Calculated properties

Hf(NEtMe)4 adsorbed on bare wurtzite ZnO(10-10), coverage 0.54 per nm², intact; r2SCAN+rVV10; length of the shortest adsorbate-to-surface Hf-O bond: 2.07 Å; length of the shortest adsorbate-to-surface N-Zn bond: 1.98 Å; largest Hf-N bond length change upon adsorption: 0.319 Å; largest C-N bond length change upon adsorption: 0.033 Å